orthorhombic MgVO3 (Cmcm), O 1s core level by r²SCAN+U → binding energy from the valence band top 529.86 eV
rhombohedral Al6Ge5 (R-3c), Al 2p core level, reference: aluminium, in space group 225 by r2SCAN → binding energy from the valence band top 72.85 eV, binding energy shift 0.15 eV, initial state part of the shift -0.04 eV, screening part of the shift 0.19 eV